Computed values

1. lithium auride (I4_1/amd): SCAN (remark: doubtful: it includes the strain energy of another functional's geometry) relative energy E_rel vs. the CsCl-type polymorph 43.44 meV/atom
2. tetrataenite (FeNi): EAM (force field) relative energy E_rel vs. the CsCl-type polymorph -57.76 meV/atom
3. CoAl (R-3m): r2SCAN (remark: doubtful: it includes the strain energy of another functional's geometry) relative energy E_rel vs. the CsCl-type polymorph 373.2 meV/atom
4. BiTl (R-3m): PBE (remark: doubtful: it includes the strain energy of another functional's geometry) relative energy E_rel vs. the CsCl-type polymorph -52.08 meV/atom
5. CoFe (R-3m): PET-OMat-S (machine-learned potential) relative energy E_rel vs. the CsCl-type polymorph 115.7 meV/atom